Crystal	Symmetry	Case	Functional	Remark	Result
Sc4Bi2O	No. 139	-	DFT-HSE06	doubtful: it includes the strain energy of another functional's geometry	ΔHf -1.3 eV per atom
CaMgAg5	I-4m2	-	HSE12s	-	density of states within about 0.4 eV of the Fermi energy 0.327 states/eV per atom
InGeTe3	P21/m	-	DFT-PBEsol	-	lowest zone-center optical phonon frequency (negative if imaginary) 21.52 cm-1
(100)-oriented CdZn2STe2 surface	No. 119	4.2 Å thin film	DFT-PBEsol	-	E_vac − E_VBM 5.1 eV
Ga2AlP3	No. 9	neutral vacant Al site, vs. pure elements, 48 atoms/cell	DFT (LDA)	doubtful: it includes the strain energy of another functional's geometry	E_f 5.1 eV
(101)-oriented Rh2AgSn2 surface	No. 127	11.4 Å thin film	AM05	doubtful: it includes the strain energy of another functional's geometry	surface energy σ 1.4 J m⁻²
(110)-oriented wolframite-type FeMoO4 surface	No. 13	10.7 Å thin film	CHGNet 0.3.0 (machine-learned potential)	-	surface energy σ 0.8 J m⁻²
Ni4ZnAl	No. 12	substitutional Co impurity at the Ni site (next to 3 Al, 7 Ni and 2 Zn), on 1 of 24 sublattice sites	DFT-PBEsol	-	density of states within about 0.4 eV of the Fermi energy 1.053 states/eV per atom; spin polarization near EF -10.74 %; cell spin magnetic moment 2.197 μ_B; largest atomic spin magnetic moment 1.248 μ_B
(110)-oriented AuGeP2 surface	No. 122	5.9 Å thin film	optB88-vdW	-	density of states within about 0.2 eV of the Fermi energy 0.625 states/eV per atom
NbRu2Al	No. 225	substitutional Ir impurity at the Ru site, on 1 of 16 sublattice sites	DFT-r2SCAN	-	lattice parameter along the a axis 6.156 Å; avg. dopant–NN distance (8 neighbors) 2.683 Å; change in cell volume per atom 0.027 %
(110)-oriented HfZr2CN2 surface	No. 139	6.9 Å thin film	DFT-HSE06	-	work function Φ 2.5 eV
LaAu	No. 62	-	DFT-HSE06	doubtful: it includes the strain energy of another functional's geometry	ΔHf -0.8 eV per atom
Zn2SeTe	I-42d	-	DFT-PBEsol	without LO-TO splitting	highest-frequency Γ mode without LO–TO splitting 213 cm-1
MgCd2Te3	No. 9	substitutional Pb impurity at the Cd site (site 2 of 2), on 1 of 12 sublattice sites	AM05	doubtful: it includes the strain energy of another functional's geometry	energy of substitution 0.6 eV
Mg2HgZn2Te5	No. 44	-	DFT-r2SCAN	-	atomic volume 32 Å3/atom
K2TlBr3	No. 71	-	SCAN+rVV10	doubtful: it includes the strain energy of another functional's geometry	ΔHf -1.7 eV per atom